Calculated properties

We ran r2SCAN+rVV10 on Ca2PbSnTe4 in I4/mmm, tetragonal and found that its energy above the hull (EAH) is 11 meV/atom, its cohesive energy is 3.77 eV per atom, its ρ is 5.83 g/cm³ and its ΔEf with SOC is -1.115 eV per atom.